Calculated properties

Calculations on ordered GaTe0.5Se0.5 (P-6m2) with PBE+D3(BJ) yield a mean atomic volume of 27.2 Å^3/atom.
With PBE+D3(BJ), we obtain for HfW2MoS8 (P-6m2) a theoretical density of 6.818 g/cm3, a mean distance to the closest neighbouring atom of 2.438 Å, an a-axis lattice constant of 3.235 Å, a c of 24.15 Å and a mean Hf-site bond distance (CN = 6) of 2.486 Å.
Calculations on C15 TaV2 (-0.8% strain applied along the [111] axis) with PET-OMat-S (machine-learned potential) yield an E_strain of 0.281 meV/atom and a uniaxial normal stress (compression negative) of -0.801 GPa.
Calculations on ordered Mg0.875Zn0.125O (P2/m) (biaxially strained by +3% in the (010) plane, cell otherwise fixed) with DFT-PBE yield a lowest q = 0 optical phonon frequency ν_opt (minus sign if imaginary) of 112.1 cm^-1, a mean electronic dielectric constant ε_∞ of 3.488 and an orientationally averaged refractive index in the long-wavelength limit of 1.868.
With DFT-PBEsol, we obtain for ZnGeO3 ilmenite (at p = 4.5 GPa) a CBM effective mass of 0.24 m_e.
With DFT-r2SCAN, we obtain for Ga1 Li1 O6 Zr2 (P4/mmm) a density of states within about 0.2 eV of the Fermi energy of 0.509 states/eV per atom.
With DFT-PBE, we obtain for C1 O6 Si2 (C222) an E_f of -2.08 eV/atom.
Calculations on C1 N5 V6 (P2/m) ((001) in-plane biaxial strain of +2%) with DFT-r2SCAN yield a distance from nitrogen to the furthest atom in its first coordination sphere of 2.141 Å and a relative change in the (001) interplanar spacing of -1.567 %.